Calculated properties

When trimethylaluminium adsorbed on a full inhibitor layer of bis(dimethylamino)dimethylsilane (bound by SiMe2(NMe2)2 + H* → SiC4H12N* + C2H7N; 2.1 per nm²) on a-SiO2 with an OH site density of 4.1 sites/nm² (cell footprint 1.45 nm², gas pressure set to 10 Pa) is calculated with transition-state theory on ωB97M-V//r²SCAN+rVV10 (remark: not checked against measurements; one patch of a glass that a learned potential made; the slab has a lower form; with estimated vibrations), the log10 of the equilibrium site occupancy (fraction of sites) by the intact molecule at 250 °C, neglecting reactions is -2.2.